{"formula": "amorphous In-Ga-Zn oxide (In:Ga:Zn = 1:1:4)", "case": "Zn atom (neighbours O at 1.90, 1.92 and 1.94 Å; nearest metal Zn at 2.91 Å; 2.16 Å from the defect) at an O vacancy (charge +1; the missing O was bonded to 1 In, 1 Ga and 1 Zn; nearest metals In at 1.9 Å, Zn at 2.2 Å, Ga at 2.8 Å, Zn at 3.1 Å and Zn at 3.3 Å)", "xc": "r2SCAN", "remark": "a learned potential made the glass; it may ionize in a larger cell; this form is never the stable one in HSE06", "s-orbital spin population in the atom's PAW sphere [electrons]": 0.007, "p spin population ρ_p inside the atom's PAW sphere [electrons]": 0.005, "local d spin magnetization in the PAW sphere [electrons]": 0.005}
{"formula": "Ga2O3 in the amorphous state", "case": "O atom (neighbours Ga at 1.89 Å (which has 4 O), Ga at 1.95 Å (4 O), Ga at 1.99 Å (5 O); H at 1.54 Å; 1.54 Å from the defect) with the most spin in its sphere at interstitial H (charge 0; as H on metal; nearest metals Ga at 1.8 Å, Ga at 1.9 Å, Ga at 2.4 Å, Ga at 2.9 Å and Ga at 3.0 Å)", "xc": "r2SCAN", "remark": "a learned potential made the glass; the structure isn't a minimum in HSE06; this form is never the stable one in HSE06", "s-orbital spin population in the atom's PAW sphere [electrons]": 0.019, "p spin population ρ_p inside the atom's PAW sphere [electrons]": 0.206}
{"formula": "low-density a-InGaZnO4 (ρ = 5.53 g/cm³)", "case": "O atom (neighbours Ga at 1.88 Å (which has 3 O), Ga at 1.89 Å (4 O), In at 2.20 Å (5 O); 2.45 Å from the defect) at an O vacancy (charge +1; the missing O was bonded to 2 In and 2 Ga; nearest metals Ga at 1.9 Å, In at 2.1 Å, Ga at 2.5 Å, In at 2.6 Å and Ga at 3.4 Å)", "xc": "LAK on r2SCAN geometries", "remark": "a learned potential made the glass; this form is never the stable one in HSE06", "s-orbital spin population in the atom's PAW sphere [electrons]": 0.005, "p spin population ρ_p inside the atom's PAW sphere [electrons]": 0.051}
{"formula": "amorphous In-Ga-Zn-O (In:Ga:Zn = 1:1:2)", "case": "In atom (neighbours O at 2.13, 2.14, 2.16, 2.19, 2.25 and 2.39 Å; nearest metal In at 2.98 Å; 5.56 Å from the defect) at an O vacancy holding one H (charge 0; as H on metal; the missing O was bonded to 1 In and 2 Zn; nearest metals Zn at 1.8 Å, Zn at 2.2 Å, Zn at 2.8 Å, In at 3.0 Å and Zn at 3.3 Å)", "xc": "HSE06 on r2SCAN geometries", "remark": "a learned potential made the glass; it may ionize in a larger cell; this form is never the stable one in HSE06", "s-orbital spin population in the atom's PAW sphere [electrons]": 0.006, "p spin population ρ_p inside the atom's PAW sphere [electrons]": 0.002, "local d spin magnetization in the PAW sphere [electrons]": 0.001}
{"formula": "non-crystalline In-Ga oxide of metal composition In:Ga = 1:5", "case": "Ga atom (neighbours O at 1.86, 1.87, 1.88 and 1.92 Å; nearest metal Ga at 3.01 Å; 2.22 Å from the defect) at an O vacancy (charge +1; the missing O was bonded to 1 In and 3 Ga; nearest metals Ga at 1.9 Å, Ga at 2.2 Å, Ga at 2.3 Å, In at 2.5 Å and Ga at 3.4 Å)", "xc": "r2SCAN", "remark": "a learned potential made the glass; this form is never the stable one in HSE06", "s-orbital spin population in the atom's PAW sphere [electrons]": 0.010, "p spin population ρ_p inside the atom's PAW sphere [electrons]": 0.009, "local d spin magnetization in the PAW sphere [electrons]": 0.005}
{"formula": "non-crystalline Ga-Zn oxide of metal composition Ga:Zn = 1:5", "case": "Zn atom (neighbours O at 1.93, 1.95, 1.97 and 2.07 Å; nearest metal Zn at 2.77 Å; 2.82 Å from the defect) at an O vacancy (charge +1; the missing O was bonded to 1 Ga and 2 Zn; nearest metals Zn at 1.7 Å, Zn at 1.8 Å, Ga at 2.5 Å, Zn at 2.7 Å and Zn at 2.8 Å)", "xc": "LAK on r2SCAN geometries", "remark": "a learned potential made the glass; this form is never the stable one in HSE06", "s-orbital spin population in the atom's PAW sphere [electrons]": -0.004, "p spin population ρ_p inside the atom's PAW sphere [electrons]": -0.003, "local d spin magnetization in the PAW sphere [electrons]": 0.010}
{"formula": "amorphous In-Ga-Zn oxide (In:Ga:Zn = 5:1:6)", "case": "In atom (neighbours O at 1.98, 2.10, 2.10, 2.28 and 2.56 Å; nearest metal Ga at 3.08 Å; 2.72 Å from the defect) at an O vacancy holding one H (charge 0; as H on metal; the missing O was bonded to 3 In and 1 Ga; nearest metals In at 2.2 Å, Ga at 2.5 Å, In at 2.7 Å, In at 2.9 Å and Zn at 3.4 Å)", "xc": "r2SCAN", "remark": "a learned potential made the glass; it may ionize in a larger cell; this form is never the stable one in HSE06", "s-orbital spin population in the atom's PAW sphere [electrons]": 0.003, "p spin population ρ_p inside the atom's PAW sphere [electrons]": 0.001, "local d spin magnetization in the PAW sphere [electrons]": 0.000}
{"formula": "amorphous Ga-Zn oxide (Ga:Zn = 1:2)", "case": "Zn atom (neighbours O at 1.88, 1.92 and 2.05 Å; nearest metal Zn at 2.66 Å; 2.2 Å from the defect) at an O vacancy (charge +1; the missing O was bonded to 1 Ga and 2 Zn; nearest metals Ga at 1.9 Å, Zn at 2.2 Å, Zn at 2.3 Å, Zn at 3.3 Å and Zn at 3.4 Å)", "xc": "LAK on r2SCAN geometries", "remark": "a learned potential made the glass; this form is never the stable one in HSE06", "s-orbital spin population in the atom's PAW sphere [electrons]": 0.003, "p spin population ρ_p inside the atom's PAW sphere [electrons]": 0.008, "local d spin magnetization in the PAW sphere [electrons]": 0.010}
{"formula": "non-crystalline Ga-Zn oxide of metal composition Ga:Zn = 5:1", "case": "O atom (neighbours Ga at 1.84 Å (which has 4 O), Ga at 1.86 Å (3 O), Zn at 1.94 Å (4 O); 3.36 Å from the defect) at an O vacancy holding one H (charge 0; as H on metal; the missing O was bonded to 3 Ga; nearest metals Ga at 1.7 Å, Ga at 2.2 Å, Ga at 2.3 Å, Zn at 3.2 Å and Ga at 3.5 Å)", "xc": "LAK on r2SCAN geometries", "remark": "a learned potential made the glass; this form is never the stable one in HSE06", "s-orbital spin population in the atom's PAW sphere [electrons]": 0.008, "p spin population ρ_p inside the atom's PAW sphere [electrons]": 0.054}
{"formula": "amorphous In-Ga-Zn oxide (In:Ga:Zn = 3:1:1)", "case": "In atom (neighbours O at 2.11, 2.13, 2.14, 2.17 and 2.30 Å; nearest metal In at 3.19 Å; 4.36 Å from the defect) at an O vacancy (charge +1; the missing O was bonded to 2 In and 1 Ga; nearest metals In at 1.7 Å, Ga at 2.0 Å, In at 2.3 Å, In at 3.0 Å and In at 3.4 Å)", "xc": "LAK on r2SCAN geometries", "remark": "a learned potential made the glass; it may ionize in a larger cell; this form is never the stable one in HSE06", "s-orbital spin population in the atom's PAW sphere [electrons]": 0.003, "p spin population ρ_p inside the atom's PAW sphere [electrons]": 0.001, "local d spin magnetization in the PAW sphere [electrons]": 0.001}
{"formula": "amorphous In-Ga-Zn-O (In:Ga:Zn = 1:2:1)", "case": "In atom (neighbours O at 2.11, 2.15, 2.19, 2.23, 2.25 and 2.49 Å; nearest metal Ga at 3.20 Å; 4.5 Å from the defect) at an O vacancy holding one H (charge 0; as H on metal; the missing O was bonded to 1 In, 1 Ga and 1 Zn; nearest metals Ga at 1.8 Å, In at 2.1 Å, Zn at 2.5 Å, Ga at 2.9 Å and Zn at 3.1 Å)", "xc": "HSE06 on r2SCAN geometries", "remark": "a learned potential made the glass; it may ionize in a larger cell; this form is never the stable one in HSE06", "s-orbital spin population in the atom's PAW sphere [electrons]": 0.007, "p spin population ρ_p inside the atom's PAW sphere [electrons]": 0.003, "local d spin magnetization in the PAW sphere [electrons]": 0.001}
{"formula": "amorphous In-Ga oxide (In:Ga = 1:2)", "case": "O atom (neighbours Ga at 1.89 Å (which has 3 O), In at 2.12 Å (5 O), In at 2.31 Å (5 O), In at 2.38 Å (6 O); 3.38 Å from the defect) at an O vacancy (charge +1; the missing O was bonded to 3 Ga; nearest metals Ga at 1.8 Å, Ga at 2.0 Å, Ga at 2.2 Å, In at 3.3 Å and Ga at 3.4 Å)", "xc": "LAK on r2SCAN geometries", "remark": "a learned potential made the glass; this form is never the stable one in HSE06", "s-orbital spin population in the atom's PAW sphere [electrons]": 0.006, "p spin population ρ_p inside the atom's PAW sphere [electrons]": 0.076}
{"formula": "amorphous In-Ga-Zn oxide (In:Ga:Zn = 5:1:3)", "case": "In atom (neighbours O at 2.11, 2.14, 2.15, 2.21 and 2.48 Å; nearest metal Zn at 3.04 Å; 2.09 Å from the defect) at an O vacancy (charge +1; the missing O was bonded to 3 In and 1 Zn; nearest metals Zn at 1.8 Å, In at 2.1 Å, In at 2.2 Å, In at 2.8 Å and Zn at 3.0 Å)", "xc": "r2SCAN", "remark": "a learned potential made the glass; it may ionize in a larger cell; this form is never the stable one in HSE06", "s-orbital spin population in the atom's PAW sphere [electrons]": 0.049, "p spin population ρ_p inside the atom's PAW sphere [electrons]": 0.028, "local d spin magnetization in the PAW sphere [electrons]": 0.008}
{"formula": "amorphous In-Ga-Zn-O (In:Ga:Zn = 1:3:6)", "case": "O atom (neighbours Zn at 1.96 Å (which has 3 O), Zn at 1.99 Å (4 O), Zn at 2.03 Å (4 O), Zn at 2.28 Å (5 O); 6.05 Å from the defect) at an O vacancy holding one H (charge 0; as H on metal; the missing O was bonded to 1 In and 2 Zn; nearest metals Zn at 1.8 Å, In at 2.2 Å, Zn at 2.5 Å, Zn at 2.8 Å and Zn at 3.0 Å)", "xc": "r2SCAN", "remark": "a learned potential made the glass; it may ionize in a larger cell; this form is never the stable one in HSE06", "s-orbital spin population in the atom's PAW sphere [electrons]": 0.005, "p spin population ρ_p inside the atom's PAW sphere [electrons]": 0.031}
{"formula": "amorphous In-Zn oxide (In:Zn = 1:2)", "case": "Zn atom (neighbours O at 1.90, 1.90, 2.00 and 2.05 Å; nearest metal Zn at 2.54 Å; 3.83 Å from the defect) at interstitial H (charge 0; as H on metal; nearest metals Zn at 2.2 Å, In at 2.5 Å, In at 2.6 Å, In at 2.9 Å and Zn at 3.0 Å)", "xc": "r2SCAN", "remark": "a learned potential made the glass; the structure isn't a minimum in HSE06; this form is never the stable one in HSE06", "s-orbital spin population in the atom's PAW sphere [electrons]": 0.002, "p spin population ρ_p inside the atom's PAW sphere [electrons]": 0.003, "local d spin magnetization in the PAW sphere [electrons]": 0.003}
{"formula": "amorphous In-Ga-Zn-O (In:Ga:Zn = 2:1:3)", "case": "O atom (neighbours Zn at 1.98 Å (which has 3 O), In at 2.09 Å (5 O), In at 2.16 Å (6 O), In at 2.23 Å (4 O); 2.53 Å from the defect) at an O vacancy holding one H (charge 0; as H on metal; the missing O was bonded to 2 In and 2 Zn; nearest metals Zn at 1.9 Å, In at 2.0 Å, Zn at 2.0 Å, In at 2.5 Å and In at 3.5 Å)", "xc": "LAK on r2SCAN geometries", "remark": "a learned potential made the glass; it may ionize in a larger cell; this form is never the stable one in HSE06", "s-orbital spin population in the atom's PAW sphere [electrons]": 0.005, "p spin population ρ_p inside the atom's PAW sphere [electrons]": 0.044}
{"formula": "amorphous In-Ga-Zn-O (In:Ga:Zn = 2:1:2)", "case": "In atom (neighbours O at 2.06, 2.11, 2.12, 2.14 and 2.18 Å; nearest metal Zn at 3.00 Å; 4.64 Å from the defect) at an O vacancy (charge +1; the missing O was bonded to 3 In and 1 Zn; nearest metals In at 2.0 Å, Zn at 2.1 Å, In at 2.2 Å, In at 2.6 Å and Zn at 3.6 Å)", "xc": "LAK on r2SCAN geometries", "remark": "a learned potential made the glass; this form is never the stable one in HSE06", "s-orbital spin population in the atom's PAW sphere [electrons]": 0.003, "p spin population ρ_p inside the atom's PAW sphere [electrons]": 0.004, "local d spin magnetization in the PAW sphere [electrons]": 0.001}
{"formula": "non-crystalline Ga-Zn oxide of metal composition Ga:Zn = 2:1", "case": "Zn atom (neighbours O at 1.92, 1.94, 1.98 and 2.08 Å; nearest metal Ga at 2.90 Å; 6.51 Å from the defect) at an O vacancy holding one H (charge 0; as H on metal; the missing O was bonded to 2 Ga and 1 Zn; nearest metals Zn at 1.6 Å, Ga at 1.9 Å, Ga at 2.2 Å, Zn at 3.3 Å and Zn at 3.6 Å)", "xc": "HSE06 on r2SCAN geometries", "remark": "a learned potential made the glass; this form is never the stable one in HSE06", "s-orbital spin population in the atom's PAW sphere [electrons]": 0.002, "p spin population ρ_p inside the atom's PAW sphere [electrons]": 0.002, "local d spin magnetization in the PAW sphere [electrons]": 0.001}
{"formula": "amorphous In-Ga-Zn oxide (In:Ga:Zn = 1:3:2)", "case": "Ga atom (neighbours O at 1.83, 1.86 and 1.86 Å; nearest metal Ga at 3.11 Å; 1.57 Å from the defect) with the most spin in its sphere at an O vacancy (charge +1; the missing O was bonded to 2 Ga and 1 Zn; nearest metals Ga at 1.6 Å, Zn at 1.9 Å, Ga at 2.5 Å, Ga at 3.0 Å and In at 3.5 Å)", "xc": "HSE06 on r2SCAN geometries", "remark": "a learned potential made the glass; it may ionize in a larger cell; this form is never the stable one in HSE06", "s-orbital spin population in the atom's PAW sphere [electrons]": 0.143, "p spin population ρ_p inside the atom's PAW sphere [electrons]": 0.115, "local d spin magnetization in the PAW sphere [electrons]": 0.004}
{"formula": "non-crystalline Ga-Zn oxide of metal composition Ga:Zn = 1:1", "case": "Ga atom (neighbours O at 1.87, 1.92, 1.95, 1.95 and 1.97 Å; nearest metal Ga at 2.87 Å; 4.58 Å from the defect) at an O vacancy (charge +1; the missing O was bonded to 3 Ga; nearest metals Ga at 1.6 Å, Ga at 1.9 Å, Ga at 2.7 Å, Zn at 3.2 Å and Zn at 3.2 Å)", "xc": "HSE06 on r2SCAN geometries", "remark": "a learned potential made the glass; this form is never the stable one in HSE06", "s-orbital spin population in the atom's PAW sphere [electrons]": 0.001, "p spin population ρ_p inside the atom's PAW sphere [electrons]": 0.002, "local d spin magnetization in the PAW sphere [electrons]": 0.001}
{"formula": "non-crystalline In-Zn oxide of metal composition In:Zn = 1:5", "case": "Zn atom (neighbours O at 1.88 and 1.89 Å; nearest metal Zn at 2.48 Å; 2.3 Å from the defect) with the most spin in its sphere at an O vacancy (charge +1; the missing O was bonded to 1 In and 3 Zn; nearest metals Zn at 1.7 Å, Zn at 2.3 Å, Zn at 2.4 Å, In at 2.6 Å and Zn at 3.3 Å)", "xc": "HSE06 on r2SCAN geometries", "remark": "a learned potential made the glass; this form is never the stable one in HSE06", "s-orbital spin population in the atom's PAW sphere [electrons]": 0.079, "p spin population ρ_p inside the atom's PAW sphere [electrons]": 0.061, "local d spin magnetization in the PAW sphere [electrons]": 0.008}
{"formula": "amorphous In-Ga-Zn-O (In:Ga:Zn = 4:2:3)", "case": "O atom (neighbours Ga at 1.85 Å (which has 3 O), Zn at 2.03 Å (5 O), Zn at 2.07 Å (4 O), Zn at 2.22 Å (5 O); 3.2 Å from the defect) at an O vacancy (charge +1; the missing O was bonded to 1 In, 1 Ga and 2 Zn; nearest metals Ga at 1.9 Å, Zn at 2.2 Å, Zn at 2.2 Å, In at 2.9 Å and Ga at 3.2 Å)", "xc": "r2SCAN", "remark": "a learned potential made the glass; this form is never the stable one in HSE06", "s-orbital spin population in the atom's PAW sphere [electrons]": 0.004, "p spin population ρ_p inside the atom's PAW sphere [electrons]": 0.080}
{"formula": "amorphous In-Zn oxide (In:Zn = 1:3)", "case": "H atom (neighbours Zn at 1.85 Å (which has 4 O), Zn at 1.98 Å (4 O), In at 2.35 Å (5 O); nearest O at 2.22 and 2.36 Å) with the most spin in its sphere at interstitial H (charge 0; as H on metal; nearest metals Zn at 1.8 Å, Zn at 2.0 Å, In at 2.3 Å, In at 3.0 Å and Zn at 3.1 Å)", "xc": "HSE06 on r2SCAN geometries", "remark": "a learned potential made the glass; the structure isn't a minimum in HSE06; this form is never the stable one in HSE06", "s-orbital spin population in the atom's PAW sphere [electrons]": 0.248}
{"formula": "amorphous In-Ga-Zn-O (In:Ga:Zn = 3:1:2)", "case": "O atom (neighbours Zn at 2.08 Å (which has 4 O), In at 2.17 Å (5 O), In at 2.25 Å (6 O), In at 2.27 Å (6 O); 2.4 Å from the defect) at interstitial H (charge 0; as H on metal; nearest metals In at 2.4 Å, Zn at 2.7 Å, Zn at 2.8 Å, Zn at 3.0 Å and In at 3.1 Å)", "xc": "HSE06 on r2SCAN geometries", "remark": "a learned potential made the glass; the structure isn't a minimum in HSE06; this form is never the stable one in HSE06", "s-orbital spin population in the atom's PAW sphere [electrons]": 0.003, "p spin population ρ_p inside the atom's PAW sphere [electrons]": 0.058}